When a Zn atom (neighbours O at 1.88, 1.94 and 1.97 Å; nearest metal Zn at 2.95 Å; 2.09 Å from the defect) at an O vacancy (charge +1; the missing O was bonded to 1 In, 1 Ga and 1 Zn; nearest metals In at 1.9 Å, Zn at 2.1 Å, Ga at 2.3 Å, In at 3.0 Å and In at 3.4 Å) in am-InGaZnO₄ is calculated with LAK on r²SCAN geometries (remark: not checked against measurements; a learned potential made the glass; it may ionize in a larger cell; the isotropic part lacks core polarization; this form is never the stable one in HSE06), the ⁶⁷Zn isotropic hf coupling is 96.0 MHz, the smallest-magnitude principal value of the ⁶⁷Zn hyperfine tensor is 89.0 MHz, the principal value of A(⁶⁷Zn) with the second-largest magnitude is 93.0 MHz and the principal ⁶⁷Zn hyperfine coupling constant of largest magnitude is 107 MHz.